C$_{23}$H$_{34}$O$_{3}$ (P1, no. 1) was studied in r2SCAN+rVV10, where its H–O nearest-neighbor distance equals 0.97 Å, its C–H nearest-neighbor distance equals 1.09 Å, its C–O nearest-neighbor distance equals 1.22 Å and its closest C–C contact distance equals 1.34 Å. Sc5Co2Au (I4/mcm) was studied in DFT-r2SCAN, where its reflectance at a wavelength of 450 nm equals 55 %, its reflectance at a wavelength of 550 nm equals 56 %, its reflectance at a wavelength of 633 nm equals 58 % and its reflectance at a wavelength of 650 nm equals 58 %. Within DFT-r2SCAN, TaV2Rh (Ama2) is found to have a ΔH$_{f}$ of -0.33 eV per atom. Within DFT-r2SCAN, Ba$_{3}$Pt$_{2}$Cu (Pnma, no. 62) is found to have a mean Bader effective charge Q$_{B}$ of Ba of 1.15 e, a mean Bader effective charge Q$_{B}$ of Pt of -1.56 e and a mean Bader effective charge Q$_{B}$ of Cu of -0.31 e. Within DFT-HSE06, InPuSnBr6 (P-31c) is found to have a computed band gap of 2.25 eV. Ca$_{2}$MnPtO$_{6}$ (C2/m, no. 12) was studied in r2SCAN+U, where its elastic modulus c$_{44}$ equals 68.8 GPa, its elastic modulus c$_{55}$ equals 103 GPa, its elastic modulus c$_{66}$ equals 25.6 GPa, its elastic modulus c$_{15}$ equals 27.0 GPa, its elastic modulus c$_{25}$ equals -28.2 GPa and its elastic modulus c$_{35}$ equals -33.7 GPa. Within r2SCAN+U, ludwigite Ni$_{5}$SnO$_{4}$(BO$_{3}$)$_{2}$ is found to have a ΔH$_{f}$ of -1.79 eV per atom. ZrTi$_{2}$ (Cmcm, no. 63) was studied in DFT-r2SCAN, where its bulk modulus B$_{0}$ equals 90 GPa. PtAg (P$\bar{6}$m2, no. 187) was studied in DFT-r2SCAN, where its reflectance at a wavelength of 450 nm equals 50 %, its reflectance at a wavelength of 550 nm equals 57 %, its reflectance at a wavelength of 633 nm equals 63 % and its reflectance at a wavelength of 650 nm equals 65 %. VNi$_{2}$Ru (P4/mmm, no. 123) was studied in DFT-r2SCAN, where its bulk modulus B$_{0}$ equals 250 GPa. Within r2SCAN+U+rVV10, CsMgVBr$_{6}$ (C2, no. 5) is found to have an electron effective mass of 7.30 m_0. Within r2SCAN+rVV10, Rb2N2Cl (C2/m) is found to have an electron effective mass of 2.60 m_0. Within DFT-r2SCAN, SrAg$_{3}$Ge$_{2}$ (C2/m, no. 12) is found to have a width of the hyperbolic region of 0.00 eV and an average interband contribution to Im(ε) in the 800–2500 nm range of 26. Within r2SCAN+U, LaMnSbO6 (P312) is found to have a DOS effective mass m$_{d}$* of the conduction band of 8.9 m_0, a 300 K effective density of conduction-band states N$_{C}$ of 6.6e+20 per cm³, a separation between the lowest conduction band and the next one of the same spin of 0.07 eV, a hole effective mass m$_{p}$* of 6.6 m_0, a hole DOS effective mass of 6.3 m_0 and an effective DOS N$_{v}$ (T = 300 K) of 4e+20 per cm³. Gd$_{3}$Au$_{7}$Sn$_{3}$ (P6$_{3}$/m, no. 176) was studied in DFT-r2SCAN, where its mean atoms-in-molecules (AIM) basin volume for Gd equals 17.2 Å3, its mean atoms-in-molecules (AIM) basin volume for Au equals 23.1 Å3 and its mean atoms-in-molecules (AIM) basin volume for Sn equals 22.4 Å3. Ti$_{6}$FeGa$_{2}$ (P$\bar{6}$2m, no. 189) was studied in DFT-r2SCAN, where its magnetic moment at the Fe site equals -0.77 Bohr magnetons.